[r2SCAN] GdMgPd [P-62m]: density of electronic states at εF = 0.64 per eV per atom
[r2SCAN] YIn [Pnma]: density of electronic states at εF = 0.53 per eV per atom
[r2SCAN] V3Rh6Ga [P21/m]: density of electronic states at εF = 0.54 per eV per atom
[r2SCAN] SrCa3Ni [Pm-3m]: density of electronic states at εF = 0.51 per eV per atom